Simulation summary

* otherwise Br-covered Si(001)-2×1, reaction SiH4(g) → SiH3* + H* (dissociative adsorption) at the two atoms of one dimer (bare Si and bare Si), 2.36 nm² cell: HSE06-D3(BJ)//r2SCAN+rVV10 with a CCSD(T) cluster correction (remark: r2SCAN+rVV10 missed its lab check on barriers) energy barrier measured from the adsorbed state 0.34 eV, transition-state energy relative to the separated reactants -0.19 eV, reverse reaction barrier 2.19 eV, Ea,overall (largest energy increase from any state to a later one) 0.34 eV
* low-quartz SiO2 (0001) surface covered with geminal silanols at 9.7 OH groups per nm², etch step (*O)2SiF2 + CH2F2(g) → (*O)SiF3 + *OCH2F (CH2F2 breaking the Si-O back bond), lateral cell size: 1.44 nm²: RPBE//r2SCAN+rVV10 (remark: r2SCAN+rVV10 missed its lab check on barriers; a lower path may exist) activation energy Ea with respect to the adsorbed reactant state 3.77 eV, transition-state energy relative to the separated reactants 3.76 eV, activation energy of the reverse reaction 1.08 eV
* otherwise hydrogen-covered silicon (001)-(2×1) surface, reaction Ge2H6(g) → GeH3* + GeH3* (dissociative adsorption) at neighbouring atoms of two dimers in one row (bare Ge and bare Ge), 2.36 nm² simulation cell: rev-vdW-DF2//r2SCAN+rVV10 (remark: r2SCAN+rVV10 missed its lab check on barriers) energy barrier measured from the adsorbed state 0.55 eV, transition-state energy relative to the separated reactants -0.07 eV, reverse reaction barrier 2.23 eV, Ea,overall (largest energy increase from any state to a later one) 0.55 eV